Calculated properties

Calculations on a surface Si atom (bonded to 3 Co, and to N and Si of the adsorbate; 0.2 Å above the adsorbate-free surface's top heavy atom) beside reacted SiH3(NiPr2) (split into C6H16NSi (on Co and Si) and H (on Co and Si)) on bare CoSi2(111), ending in a Si-Co-Si trilayer (coverage 0.91 per nm²) with r2SCAN+rVV10 (remark: other products may be lower) yield a shortest Si–Co bond length of 2.26 Å, a max. Si-Co bond distance of 2.33 Å, a Si–N bond length to the adsorbate of 2.17 Å and a d(Si_surf–Si_ads) of 2.59 Å.